First-principles data

cubic O8SnZr3 (P-43m) by DFT-r2SCAN → length of lattice vector a 5.128 Å, crystal density 6.407 g cm⁻³, avg. NN distance rNN 2.064 Å